According to phonons alone in r²SCAN, at 300 K, Cd3GaO4 (I-42m, No. 121) has a mean free path of electrons at 300 K in r2SCAN, with any correction for spin-orbit coupling of 11.5 nm and a phonon-limited resistivity at 300 K of 27.25 μΩ cm. At the r2SCAN level, SSe2Zr2 (C2/m, No. 12) shows a mean ε2 of the transitions between bands from 800 to 2500 nm of 15.1, a mean absorption of a small sphere in water from 700 to 1350 nm of 13.6 μm² per μm³ and a mean absorption of a small sphere in water from 400 to 700 nm of 20.7 μm² per μm³. At the strained cells' stresses (r²SCAN) level, AgGaSe3Zn (C2221, No. 20) (temperature: 600, bands: hse06, carriers: electrons, doping: 19) shows a longitudinal modulus, as AMSET was given it of 90 GPa. According to HSE06, Na2O9Sn4 (P-3c1, No. 165) has a calculated band gap of 3.48 eV.